Task: estimate the HSE06 result for an O vacancy with added NH near the interface of amorphous Al2O3 on amorphous InGaZnO4 (1.5 Å into the amorphous InGaZnO4 from interface 1) (remark: one site in one model; the passivant doesn't stay bonded at the defect; includes a wider rearrangement of the stack; this method missed its lab check).
Answer: ε(+4/+2) − E_VBM, a-InGaZnO₄ 1.18 eV

Q: What does HSE06 give for O vacancy with added S near the amorphous SiO₂/amorphous InGaZnO₄ interface (model 2) (distance from interface 1 into the amorphous SiO₂: 0.4 Å) (remark: one site in one model; a metastable level; includes a wider rearrangement of the stack; this method missed its lab check)?
A: The ε(+3/+2) − E_VBM, a-InGaZnO₄ is 1.17 eV, the ε(+2/+1) − E_VBM, a-InGaZnO₄ is 1.47 eV and the ε(+1/0) − E_VBM, a-InGaZnO₄ is 0.76 eV.